Formula & Symmetry & Case & Functional & Remark & Result \\
\hline
InGaZnO$_{4}$ & P2/m, no. 10 & complex formed by nitrogen incorporated on the oxygen sublattice and fluorine incorporated on the oxygen sublattice, Ga and Zn ordered in rows, charge 0, C1 symmetry, local vibrational mode: the only one & DFT (r2SCAN) & its lab check passed, but had no case like this & harmonic wavenumber ν̃ 755 cm⁻¹; localised-mode wavenumber in the harmonic approximation for ¹⁵N rather than ¹⁴N on the defect's N site 735 cm⁻¹ \\
Bi_6 cluster on an h-BN monolayer & - & unreacted adsorbed state & HSE06+D3(BJ)//r²SCAN+rVV10 & the same calculation in r2SCAN+rVV10 missed its lab check; the flat form may be barely stable, or a saddle & energy of the heaped or upright form less the flat-lying form -2.14 eV \\
H2O adsorbed on bare α-quartz SiO2(0001), closed by siloxane bridges & - & coverage 0.70 per nm², intact & r²SCAN+rVV10 & not checked against measurements & adsorption energy, defined as E(adsorbate/surface) − E(surface) − E(free adsorbate) -0.20 eV \\
W3CoB3 & Cmcm & r2SCAN structure, axes a < b < c & r²SCAN + Boltzmann transport with a constant relaxation time & this method missed its lab check on Hall coefficients for a constant mean free path; the mean Hall coefficient's sign depends on the scattering that is assumed & ordinary R$_{H}$ (B ∥ a, B → 0, 295 K) 5.68 ×10⁻¹⁰ m³/C; ordinary R$_{H}$ (B ∥ b, B → 0, 295 K) 0.943 ×10⁻¹⁰ m³/C; low-field ordinary R$_{H}$ (295 K, H ∥ c) -7.84 ×10⁻¹⁰ m³/C; low-field ordinary Hall constant at 295 K, averaged over field directions (positive if hole-like) -0.404 ×10⁻¹⁰ m³/C \\
fully strained Si$_{0.5}$Ge$_{0.5}$(001)-(2×1) on the Si lattice, H-covered, in-plane strain −2.0% & - & reaction H* + H* → H2(g) (recombinative desorption) at the two atoms of one dimer (Si-H and Si-H), A = 2.36 nm² per surface cell & ωB97M-V//r²SCAN+rVV10 & not checked against measurements; one random arrangement of the alloy & reaction energy ΔE$_{r}$ to the isolated products 2.33 eV; reaction energy to the adsorbed products, before desorption 2.25 eV; energy needed to release the adsorbed product into the gas phase 0.09 eV \\
freestanding (001)-oriented ZrO$_{2}$ thin film 12 cation layers thick, cut from the ferroelectric orthorhombic Pca2_1 phase & - & P along c, adsorption of 1 OH⁻ on the P+ surface and 1 H⁺ on the P− surface per 27 Å² & r²SCAN+rVV10 & not checked against measurements & mean cation Bader charge Q$_{B}$ in cation layer 7 from the positively polarised surface 2.68 e; mean cation Bader charge Q$_{B}$ in cation layer 8 from the positively polarised surface 2.68 e; mean cation Bader charge Q$_{B}$ in cation layer 9 from the positively polarised surface 2.68 e; mean cation Bader charge Q$_{B}$ in cation layer 10 from the positively polarised surface 2.68 e; mean cation Bader charge Q$_{B}$ in cation layer 11 from the positively polarised surface 2.68 e; mean cation Bader charge Q$_{B}$ in cation layer 12 from the positively polarised surface 2.63 e \\
single Cl_Si defect 5.6 Å beneath the Si-terminated ZrSi$_{2}$(021) surface & - & axes c < a < b & rev-vdW-DF2 & this method missed its lab check on pure metals & incorporation energy of Cl in place of Si (Cl supplied by gaseous HCl minus ½ H$_{2}$, displaced atom going to crystalline Si) 1.91 eV \\
single Pt_Rh defect on a site 2.2 Å under the stepped (211) surface of Rh & - & - & rev-vdW-DF2 & this method missed its lab check on pure metals & Pt_Rh defect formation energy with chemical potentials from solid Pt and solid Rh -0.04 eV; segregation energy E$_{seg}$ with respect to the same type of site at a depth of 4.5 Å (negative if this site is favoured) 0.01 eV \\